Computed values

Si-O cleavage in SiF3-OPO(OH)2 (cluster model of PSG, etchant: OH⁻, solvent: water), explicit solvation by 3 further H2O, 1 mol dm⁻³ etchant, associative mechanism as an alternative to the lowest route found
functional: r2SCAN-D4/SMD//B3LYP-D4
remark: this method missed its lab check
activation free energy at 25 °C (largest rise from the reactants or any earlier minimum): 23.9 kJ/mol

the aqueous cleavage of the Si-N bond of Si(OH)3-N(SiH3)2 (a cluster model of silicon nitride) by OH⁻, 3 further explicit waters, etchant at 1 mol/L, associative path
functional: r2SCAN-D4/SMD//B3LYP-D4
remark: this method missed its lab check; ωB97M-V's Si-N barriers are far below those from measured etch rates
activation free energy at 25 °C (largest rise from the reactants or any earlier minimum): 71.1 kJ/mol
log10 of the per-bond transition state theory rate in s⁻¹ at 25 °C in 1 M etchant: 0.3

aqueous cleavage of the Si-O bond of Si(CH3)-O at a corner of the cage Si4O6, whose other corners bear H (a cluster model of a low-k organosilicate) by HF with H3O⁺, direct reaction with 1 molar preassociated etchant, no adduct formed, 3 added explicit waters, not the lowest path identified
functional: LC-ωPBE-D3(BJ)/SMD//B3LYP-D4
remark: this method missed its lab check
activation free energy at 25 °C (largest rise from the reactants or any earlier minimum): 79.6 kJ/mol

OH⁻-induced rupture of the Ge–Ge bond in the model germanium cluster Ge(GeH3)(OH)2-GeH3 in water with N(CH3)4⁺ present, 3 extra explicit H2O, [preassociated etchant] = 1 M, associative mechanism
functional: r2SCAN-D4/SMD//B3LYP-D4
remark: this method missed its lab check; ωB97M-V's barriers for Ge and SiGe are far above those from measured etch rates
activation free energy at 25 °C (largest rise from the reactants or any earlier minimum): 56.2 kJ/mol
decadic logarithm of the Eyring–Polanyi rate per bond in s⁻¹ at 25 °C with the pre-formed etchant complex at 1 mol dm⁻³: 2.9

HF2⁻-mediated Si–O bond scission in the SiO2 model cluster Si(OH)F2-OSiH3 in water, explicit solvation by 6 further H2O, 1 mol dm⁻³ etchant, associative mechanism as an alternative to the lowest route found
functional: ωB97M-V/C-PCM//B3LYP-D4
remark: this method missed its lab check
activation free energy at 25 °C (largest rise from the reactants or any earlier minimum): 40.4 kJ/mol

Si-N bond-breaking step in wet etching of SiCN (modeled by the Si(OH)3-NHCH3 cluster) by liquid water, associative mechanism in pure water, 3 extra explicit H2O, alternative to the lowest-energy path found
functional: PBE0-D3(BJ)/SMD//B3LYP-D4
remark: this method missed its lab check; ωB97M-V's Si-N barriers are far below those from measured etch rates
activation free energy at 25 °C (largest rise from the reactants or any earlier minimum): 49.0 kJ/mol

cleavage of the Si-N bond in Si(OH)3-N(SiH3)2 (Si3N4 cluster model) by aqueous F⁻ in the presence of NH4⁺, 3 extra explicit H2O, [preassociated etchant] = 1 M, associative mechanism
functional: PBE0-D3(BJ)/SMD//B3LYP-D4
remark: this method missed its lab check; ωB97M-V's Si-N barriers are far below those from measured etch rates
activation free energy at 25 °C (largest rise from the reactants or any earlier minimum): 56.5 kJ/mol
decadic logarithm of the Eyring–Polanyi rate per bond in s⁻¹ at 25 °C with the pre-formed etchant complex at 1 mol dm⁻³: 2.9

the aqueous cleavage of the Si-H bond of Si(OH)3-H by HF, 3 further explicit waters, etchant at 1 mol/L, associative path
functional: DLPNO-CCSD(T)/CBS//B3LYP-D4 plus ωB97M-V/SMD solvation
remark: this method missed its lab check
activation free energy at 25 °C (largest rise from the reactants or any earlier minimum): 77.0 kJ/mol
log10 of the per-bond transition state theory rate in s⁻¹ at 25 °C in 1 M etchant: -0.7

Si(OH)3-SiH3 + HO2⁻ reaction in water (Si–Si bond oxidation, silicon cluster model), multistep oxidation pathway, [etchant] = 1 M, without additional explicit water
functional: DLPNO-CCSD(T)/CBS//B3LYP-D4 plus ωB97M-V/SMD solvation
remark: this method missed its lab check; with so few waters the separated reactants lie too high, so the etchant seems too reactive
activation free energy at 25 °C (largest rise from the reactants or any earlier minimum): 34.5 kJ/mol
log10 of the per-bond transition state theory rate in s⁻¹ at 25 °C in 1 M etchant: 6.7

NH3-assisted hydrolysis of the Si–O bond in Si(CH3)3-OSiH3 (a low-k organosilicate cluster model) in aqueous solution, explicit solvation by 3 further H2O, 1 mol dm⁻³ etchant, associative mechanism as an alternative to the lowest route found
functional: PBE0-D3(BJ)/SMD//B3LYP-D4
remark: this method missed its lab check
activation free energy at 25 °C (largest rise from the reactants or any earlier minimum): 97.0 kJ/mol

aqueous cleavage of the Si-H bond of Si-H on the dimer of a nine-atom cage cut from Si(100) and capped with H (a cluster model of silicon) by HF2⁻, with 3 extra explicit water molecules and 1 M etchant, via a direct route with no adduct, other than the lowest route identified
functional: ωB97M-V/SMD//B3LYP-D4
remark: this method missed its lab check
activation free energy at 25 °C (largest rise from the reactants or any earlier minimum): 123.4 kJ/mol

the aqueous cleavage of the Ge-O bond of Ge(OH)F2-OGe(OH)3 (a cluster model of GeO2) by OH⁻, 3 further explicit waters, etchant at 1 mol/L, associative path
functional: PBE0-D3(BJ)/SMD//B3LYP-D4
remark: this method missed its lab check
activation free energy at 25 °C (largest rise from the reactants or any earlier minimum): 57.9 kJ/mol
log10 of the per-bond transition state theory rate in s⁻¹ at 25 °C in 1 M etchant: 2.7

Si-O bond breaking by H2SO4 in the water-solvated Si(OSiH3)2(CH3)-OSiH3 cluster model of a low-permittivity organosilicate, 3 extra explicit H2O, [preassociated etchant] = 1 M, associative mechanism
functional: PBE0-D3(BJ)/SMD//B3LYP-D4
remark: this method missed its lab check
activation free energy at 25 °C (largest rise from the reactants or any earlier minimum): 88.4 kJ/mol
decadic logarithm of the Eyring–Polanyi rate per bond in s⁻¹ at 25 °C with the pre-formed etchant complex at 1 mol dm⁻³: -2.7

breaking of the Al-N bond in a cluster model of AlN, Al(OH)2(H2O)-NHAl(OH)2(H2O), on reaction with F⁻ in the aqueous phase, microsolvated by 3 extra waters, 1 mol/L etchant, metal binds the entering ligand first
functional: LC-ωPBE-D3(BJ)/SMD//B3LYP-D4
remark: this method missed its lab check; the metal has fewer neighbors than in many solids, so may react far more easily than its film; the metal may hold too few waters; ωB97M-V's barriers on metals are below measured ones; forms with a further bridge, which can be much lower, were left out
activation free energy at 25 °C (largest rise from the reactants or any earlier minimum): 56.1 kJ/mol
log10 of the per-bond transition state theory rate in s⁻¹ at 25 °C in 1 M etchant: 3.0

Ge–Si bond cleavage in Ge(OH)3-SiH3 (a cluster model of SiGe) by HF in aqueous solution, explicit solvation by 3 further H2O, 1 mol dm⁻³ etchant, associative mechanism as an alternative to the lowest route found
functional: LC-ωPBE-D3(BJ)/SMD//B3LYP-D4
remark: this method missed its lab check; ωB97M-V's barriers for Ge and SiGe are far above those from measured etch rates
activation free energy at 25 °C (largest rise from the reactants or any earlier minimum): 184.4 kJ/mol

aqueous cleavage of the Si-Ge bond of Si(OSiH3)3-GeH3 (a cluster model of SiGe under its native oxide) by F⁻, 3 extra explicit H2O, [etchant] = 1 M, associative pathway
functional: r2SCAN-D4/SMD//B3LYP-D4
remark: this method missed its lab check; rough, as its top isn't a saddle; ωB97M-V's barriers for Ge and SiGe are far above those from measured etch rates
activation free energy at 25 °C (largest rise from the reactants or any earlier minimum): 42.6 kJ/mol
log10 of the per-bond transition state theory rate in s⁻¹ at 25 °C in 1 M etchant: 5.3